Calculated properties

crystal, case, functional, remark, result
reaction MoHCp(CO)3* → MoH(cyclo[CCHCHCHCH])(CO)3* + H* on Mo(110), -, harmonic transition-state theory on RPBE//rev-vdW-DF2, "an adsorbate's ring lies on the surface, and has nearly left its metal; a much lower path may exist; it probably has a faster way to split", base-10 logarithm of the per-site reverse rate constant in s⁻¹ at 300 °C and unit coverages -3.4
the reaction Si3H8* → SiH3SiH2* + SiH3* on Si-terminated CoSi2(111) precovered with 9.0 Cl per nm², 1.12 nm² cell, harmonic transition-state theory on rev-vdW-DF2, "this method missed its lab check on clean surfaces' barriers; the layer rearranges into a higher form than its reference, and a lower one may exist; an adsorbed state may be short-lived; the surface itself rearranges; may include a further rebuilding of the surface; only an estimate, as no saddle converged", base-10 logarithm of the per-site reverse rate constant in s⁻¹ at 300 °C and unit coverages 5.2
BH3* + Cl* → BH2* + HCl* over Ir(111) at an Cl precoverage of 7.8 per nm², 1.03 nm² cell, harmonic transition-state theory on rev-vdW-DF2, "this method missed its lab check on clean surfaces' barriers; the layer rearranges into a higher form than its reference, and a lower one may exist; an adsorbed state may be short-lived; the search may have missed a lower arrangement of the layer; further bonds break past the saddle", base-10 logarithm of the per-site reverse rate constant in s⁻¹ at 300 °C and unit coverages 5.5
reaction Ir(C2H4)2(Cp)* → Ir(cyclo[CCHCHCHCH])(C2H4)2* + H* on Si-terminated IrSi(011) (axes b < a < c), -, harmonic transition-state theory on r²SCAN+rVV10//rev-vdW-DF2, "the same calculation in rev-vdW-DF2 missed its lab check on barriers; an adsorbate's ring lies on the surface, and has nearly left its metal; the barrier may be far too high, as the path may not begin at the reactant's lowest pose", base-10 logarithm of the per-site reverse rate constant in s⁻¹ at 300 °C and unit coverages -7.5
the reaction ZrCp2Cl2* + AlCl3* → ZrCp2Cl* + AlCl4* on Al-terminated D023-ZrAl3(110), -, harmonic transition-state theory on rev-vdW-DF2, "this method missed its lab check on barriers; only an estimate, as no saddle converged; further bonds break past the saddle", base-10 logarithm of the per-site reverse rate constant in s⁻¹ at 300 °C and unit coverages 7.8
Si2H6* + Br* → SiH3SiH2* + HBr* step on Si-terminated TaSi2(10-12) bearing a Br precoverage of 7.9 atoms per nm², 1.53 nm² cell, harmonic transition-state theory on rev-vdW-DF2, "this method missed its lab check on clean surfaces' barriers; the surface itself rearranges; an adsorbed state may be short-lived; the layer has a lower arrangement that the search missed; the barrier may be too high, as the path starts above the reactants' lowest state; the layer rearranges into a higher form than its reference, and a lower one may exist; may include a further rebuilding of the surface", base-10 logarithm of the per-site reverse rate constant in s⁻¹ at 300 °C and unit coverages 2.6
the reaction N2O* → NO* + N* on Ru(0001) precovered with 9.8 CO per nm², 1.02 nm² cell, harmonic transition-state theory on RPBE//rev-vdW-DF2, "the barrier may be too high, as the path starts above the reactants' lowest state", "base-10 logarithm of the per-site reverse rate constant in s⁻¹ at 300 °C and unit coverages -2.6; log10 of the reactive sticking coefficient at 300 °C, neglecting site blocking by the layer -10.0"
reaction WOCl4* + Si* → WOCl3* + SiCl* on Si-terminated tetragonal WSi2(112) precovered with 12.1 O per nm², 1.24 nm² cell, harmonic transition-state theory on r²SCAN+rVV10//rev-vdW-DF2, "the same calculation in rev-vdW-DF2 missed its lab check on clean surfaces' barriers; the surface itself rearranges; the layer rearranges into a higher form than its reference, and a lower one may exist; an adsorbed state may be short-lived; the barrier may be far too high, as the path may not begin at the reactant's lowest pose; may include a further rebuilding of the surface; a lower path may have been missed", base-10 logarithm of the per-site reverse rate constant in s⁻¹ at 300 °C and unit coverages -28.8
"transfer of one hydrogen atom from SiH2I2* to the surface, leaving SiHI2*, on I-modified NiSi(111) (Ni/Si-terminated, 5.2 preadsorbed I/nm²)", 1.16 nm² cell, harmonic transition-state theory on r²SCAN+rVV10//rev-vdW-DF2, "the same calculation in rev-vdW-DF2 missed its lab check on clean surfaces' barriers; the layer rearranges into a higher form than its reference, and a lower one may exist; an adsorbed state may be short-lived", base-10 logarithm of the per-site reverse rate constant in s⁻¹ at 300 °C and unit coverages 6.1
the reaction Mo(CH3NCH2)* → Mo* + CH3NCH2* on Si-terminated Mo3Si(110) precovered with 17.7 Si per nm², 1.35 nm² cell, harmonic transition-state theory on r²SCAN+rVV10//rev-vdW-DF2, "the same calculation in rev-vdW-DF2 missed its lab check on clean surfaces' barriers; the surface itself rearranges; an adsorbed state may be short-lived; the barrier may be too high, as the path starts above the reactants' lowest state; the search may have missed a lower arrangement of the layer; only an estimate, as no saddle converged", base-10 logarithm of the per-site reverse rate constant in s⁻¹ at 300 °C and unit coverages -2.4
surface reaction BH3* → BH2* + H* over Rh(211) in the presence of 1.7 adsorbed acac groups per nm², "1.78 nm² cell, acac: acetylacetonate", harmonic transition-state theory on r²SCAN+rVV10//rev-vdW-DF2, the same calculation in rev-vdW-DF2 missed its lab check on clean surfaces' barriers; an adsorbed state may be short-lived; the slab's lower magnetic state isn't used, base-10 logarithm of the per-site reverse rate constant in s⁻¹ at 300 °C and unit coverages 7.8
reaction Ni(tmeda)Cl* + Al(C2H5)3Cl* → Ni(tmeda)(C2H5)Cl* + Al(C2H5)2Cl* on Al-terminated Ni2Al3(10-11), tmeda: tetramethylethylenediamine, harmonic transition-state theory on optB88-vdW//rev-vdW-DF2, "the same calculation in rev-vdW-DF2 missed its lab check on barriers; a bond is so stretched that an adsorbate may be little more than its pieces; a pose with a barely broken bond is lower; the path may rise further; only an estimate, as no saddle converged", base-10 logarithm of the per-site reverse rate constant in s⁻¹ at 300 °C and unit coverages 8.4
CH3CH2CH3(ads) → CH3CH2CH2(ads) + H(ads) on Al-terminated NiAl(100), -, harmonic transition-state theory on RPBE//rev-vdW-DF2, -, base-10 logarithm of the per-site reverse rate constant in s⁻¹ at 300 °C and unit coverages -0.2; log10 of the fraction of gas-phase collisions with the surface that lead to reaction at 300 °C -13.2
the reaction TiCl* → Ti* + Cl* on Si/Ti-terminated Ti5Si3(0001), -, harmonic transition-state theory on rev-vdW-DF2, this method missed its lab check on barriers; the program warned about an electronic state, base-10 logarithm of the per-site reverse rate constant in s⁻¹ at 300 °C and unit coverages 5.6
the reaction Al(iPr-amd)Cl2* → AlCl2* + iPr-amd* on Al/Cu-terminated θ-CuAl2(101), "iPr-amd: N,N'-diisopropylacetamidinate", harmonic transition-state theory on RPBE//rev-vdW-DF2, -, base-10 logarithm of the per-site reverse rate constant in s⁻¹ at 300 °C and unit coverages 1.7; log10 of the fraction of gas-phase collisions with the surface that lead to reaction at 300 °C -24.5
reaction AlH(CH3)2* → AlH(CH3)* + CH3* on Al-terminated Al3Ta(110) precovered with 3.6 N(CH3)2 per nm², 1.4 nm² cell, harmonic transition-state theory on r²SCAN+rVV10//rev-vdW-DF2, "the same calculation in rev-vdW-DF2 missed its lab check on clean surfaces' barriers; an adsorbed state may be short-lived; the layer rearranges into a higher form than its reference, and a lower one may exist; only an estimate, as no saddle converged", base-10 logarithm of the per-site reverse rate constant in s⁻¹ at 300 °C and unit coverages 6.3